DFT results

- O* on the Pd monolayer of Pd/Rh/Ir(111) with +1% applied strain: PET-MAD (a learned potential) E_ads(O) at 1/4 ML -1.98 eV, differential O chemisorption energy (1/4 → 1/2 ML) -1.29 eV, differential O adsorption energy from 1/2 to 1 ML 0.0353 eV, wavenumber of the perpendicular mode of adsorbed O at 1/4 ML 458 cm⁻¹
- P atom jumping along Si(0)–Si(III)–O in Si(111)/SiO2 interface model A (entry 13, d(Si–Si) = 2.34 Å, ∠Si–O–Si = 133°) at strain ε = -7.0% and charge q = -3: r2SCAN (CP2K, on a learned potential's structure) defect formation energy relative to the atom in c-Si and an equally charged host 0.991 eV, site energy difference (final site minus initial site) 2.94 eV
- chemisorbed O on 1 ML Pt/Ru(0001) after dosing 30 L of O2 at 400 K: kinetic Monte Carlo on PET-MAD (a learned potential) atomic oxygen coverage Θ 0.41 ML
- S migration along the Si⁰-Si²⁺-O path at the Si(001)/SiO2 interface under +1.0% strain (model B, entry 30, Si-Si bond length 2.37 Å, Si-O-Si bond angle 143°): HSE06 hybrid DFT site energy difference (final site minus initial site) 2.25 eV, energy barrier for the hop 3.73 eV
- indium dopant occupying germanium site 3 in atomic plane 1, surrounded by 3 Ti, 1 Ge and 2 Si atoms, in sample 3 of the interface between Si0.5Ge0.5 and amorphous Ti0.62(Si,Ge)0.38: a tunnelling model on HSE06 + spin-orbit coupling base-10 logarithm of the contact resistivity in Ω·cm² -8.91
- Σ9(221) grain boundary in Ir with H in hole 1 and H in hole 2 and H in hole 3: PET-MAD (a learned potential) per-defect segregation energy -0.547 eV, grain boundary expansion 0.523 Å
- N hopping along Ge(for Si²⁺)-B(for O)-Si⁴⁺ at a Si(001)/SiO2 interface, model B (across 26: Si-O-Si 153°) at +7.0% strain: PET-MAD (a learned potential) site energy difference (final site minus initial site) -0.803 eV, energy barrier for the hop 1.88 eV
- a Σ13(510) grain boundary in W with its roomy atom taken out: PET-MAD (a learned potential) per-defect segregation energy 0.318 eV, grain boundary expansion 1.01 Å
- B for Si in plane 4 (site 1, with 4 Si as neighbours) at a contact of amorphous Co0.50Si0.50 on Si, sample 3: r2SCAN (VASP, relaxed) E_seg relative to the bulk -0.197 eV, change in n-type Schottky barrier height 0.720 eV, extra volume due to the impurity atom -10.4 Å³
- a Σ13(320) grain boundary in Mo with B in hole 1: PET-MAD (a learned potential) per-defect segregation energy -2.75 eV, grain boundary energy (GBE) 0.457 J m-2, grain boundary expansion 0.281 Å
- insertion reaction of Al(SiH3) with the H3Si–SiH3 σ bond: ωB97M-V (PySCF, def2-TZVPD) activation barrier for insertion 35.31 kJ mol⁻¹, net energy change from reactants to products -114.05 kJ mol⁻¹, ΔEST of the inserting species 156.07 kJ mol⁻¹
- N diffusion step along the Si¹⁺–B–Ga linkage (B-for-O and Ga-for-Si³⁺ substitutions) at the interface between Si(001) and SiO2 (model B, +8.5% strain, crossing site 31, Si–O–Si angle of 167°): PET-MAD (a learned potential) site energy difference (final site minus initial site) 0.154 eV, energy barrier for the hop 1.76 eV